{"formula": "clean α-Al₂O₃(0001) surface", "case": "surface Al atom (bonded to 5 O; 1.5 Å below the adsorbate-free surface's top heavy atom) beside intact adsorbed hexafluoroacetylacetone (enol), surface concentration Γ = 0.73 nm⁻²", "xc": "HSE06 ΔSCF on r²SCAN+rVV10 geometries", "remark": "its lab check passed, but had no case like this; its calibration, in a metal, may not carry over; at best metastable, as a reacted form is lower; a bond of the surface opens", "aluminum 2p3/2 ionisation energy referred to the adsorbate-free surface's vacuum level after calibration against a single measured line [eV]": 78.88}